{"formula": "YNiSi₂", "sg": "Cmcm", "case": "wavelength: 633, thickness: 10", "xc": "PBEsol, for the best-conducting or the mean polarisation", "energy of the first plasmon for the polarisation of highest conductivity or averaged over polarisations [eV]": 16.56}
{"formula": "Sr₂Hg", "sg": "I4/mmm", "xc": "r2SCAN+rVV10", "magnetization M [Bohr magnetons per atom]": 0.00}
{"formula": "ordered AgTe₀.₅S₁.₅", "sg": "Cc", "xc": "r2SCAN+rVV10", "magnetization M [Bohr magnetons per atom]": 0.00}
{"formula": "Sb₃AsO₆", "sg": "P1̄", "xc": "r2SCAN+rVV10", "formation energy per atom [eV/atom]": -1.38}
{"formula": "vacancy-ordered double perovskite cesium hafnium iodide", "xc": "r2SCAN+rVV10", "calculated density [g/cm3]": 5.16, "energy relative to competing phases [meV per atom]": -69, "atomisation energy per atom [eV/atom]": 3.34}
{"formula": "LiRhSb", "sg": "P4/nmm", "xc": "r2SCAN meta-GGA", "formation energy per atom [eV/atom]": -0.62}
{"formula": "Y₈C₃I₉", "sg": "C2/m", "xc": "a sum over the Fermi surface (r2SCAN on LDA's structure, without spin-orbit coupling)", "⟨ω_p⟩ [eV]": 1.75, "min. plasma freq. over all directions [eV]": 0.46, "ω_p (maximum over directions) [eV]": 2.95, "√⟨v_F²⟩ [10⁵ m/s]": 3.70, "resistivity–MFP product [10⁻¹⁶ Ω m²]": 62.3, "minimum ρλ over the transport axes [10⁻¹⁶ Ω m²]": 22.5}
{"formula": "LiTbW₂O₈", "sg": "C2", "xc": "HSE06 hybrid DFT", "remark": "4f levels left out", "calculated minimum direct energy gap [eV]": 5.42}
{"formula": "LaAuSb", "sg": "P6̄m2", "xc": "r2SCAN+rVV10", "magnetization M [Bohr magnetons per atom]": 0.00}
{"formula": "AgPbOBr", "sg": "P4/nmm", "xc": "r2SCAN+rVV10", "calculated energy gap [eV]": 0.68}
{"formula": "wurtz-kesterite Cu₂ZnGeO₄", "xc": "r2SCAN meta-GGA", "magnetization M [Bohr magnetons per atom]": 0.00}
{"formula": "HfBe₂", "sg": "P6/mmm", "xc": "r2SCAN, from the optical spectrum", "Drude plasma energy ħω_p [eV]": 5.55}
{"formula": "C49 HfSi2", "sg": "Cmcm", "xc": "r2SCAN meta-GGA", "magnetization M [Bohr magnetons per atom]": 0.00}
{"formula": "Y4Ru2Te3", "sg": "C2/m", "xc": "r2SCAN meta-GGA", "magnetization M [Bohr magnetons per atom]": 0.00}
{"formula": "Ca₂CuSi₃", "sg": "Imm2", "xc": "r2SCAN meta-GGA", "magnetization M [Bohr magnetons per atom]": 0.00}
{"formula": "Sr5Au4Te3", "sg": "P-3m1", "xc": "r2SCAN+rVV10, from the optical spectrum", "Drude plasma energy ħω_p [eV]": 2.16}
{"formula": "LiCu₃Ti₅O₆", "sg": "I4mm", "xc": "r2SCAN meta-GGA", "remark": "the magnetic order is undecided", "magnetization M [Bohr magnetons per atom]": 0.00}
{"formula": "ordered Hf₀.₅Zr₀.₅OSe", "sg": "P4mm", "xc": "an independent-particle absorption spectrum (r2SCAN, shifted to HSE06's gap)", "birefringence at 589 nm": 0.496, "refractive index at a wavelength of 589 nm": 2.95, "calculated energy of the absorption threshold above the fundamental gap [eV]": 0.37}
{"formula": "LiB₆C", "sg": "Amm2", "xc": "r2SCAN meta-GGA", "magnetization M [Bohr magnetons per atom]": 0.00}
{"formula": "KNaTiO₃", "sg": "C2/c", "xc": "HSE06 hybrid DFT", "static dielectric constant κ": 10.7}
{"formula": "Na₂Ti(BO₃)₂", "sg": "R3̄", "xc": "r2SCAN meta-GGA", "calculated density [g/cm3]": 3.12, "energy relative to competing phases [meV per atom]": -3, "atomisation energy per atom [eV/atom]": 5.99}
{"formula": "YScS₃", "sg": "Cmcm", "xc": "r2SCAN+rVV10", "magnetization M [Bohr magnetons per atom]": 0.00}
{"formula": "CaSc₂I₆", "sg": "P312", "xc": "r2SCAN+rVV10", "calculated energy gap [eV]": 0.10}
{"formula": "CaLaReH₆", "sg": "F4̄3m", "xc": "r2SCANh", "magnetization M [Bohr magnetons per atom]": 0.00}
{"formula": "YIr", "sg": "Pnma", "measured": "YIr (phase not stated): formation enthalpy -132 kJ/mol, or -0.683 eV/atom (298 K, high temperature calorimetry)", "xc": "r2SCAN meta-GGA", "formation energy per atom [eV/atom]": -0.79}
{"formula": "LiNi₂Al", "sg": "Fm3̄m", "xc": "DFT (PBEsol)", "formation energy per atom [eV/atom]": -0.37}
{"formula": "RbKTeSe₂", "sg": "Cmc2₁", "xc": "at 0 K, r2SCAN", "maximum clamped Pockels coefficient r^S [pm/V]": 61.59, "largest clamped electro-optic figure of merit n³r/ε with ε along the field [pm/V]": 107.7, "n³r^S in the optimum orientation [pm/V]": 1337.3}
{"formula": "Pd₇Be", "sg": "R3", "xc": "r2SCAN meta-GGA", "calculated density [g/cm3]": 10.92, "atomisation energy per atom [eV/atom]": 4.15, "density of states at the Fermi energy [per eV per atom]": 1.208}
{"formula": "NaCdAs", "sg": "P4/nmm", "xc": "r2SCAN+rVV10", "magnetization M [Bohr magnetons per atom]": 0.00}
{"formula": "La₂AgSeBr₅", "sg": "Pm", "xc": "DD-r2SCANH with spin-orbit coupling", "DD-r2SCANH minimum direct gap minus fundamental gap [eV]": 0.00}
{"formula": "In2Ge3Se2Cl2", "sg": "P-3m1", "xc": "r2SCAN+rVV10", "volume [A^3/atom]": 26.7}
{"formula": "Cs3CuPdS4", "sg": "Cmc21", "xc": "r2SCANh", "calculated minimum direct energy gap [eV]": 1.32, "calculated density [g/cm3]": 4.13}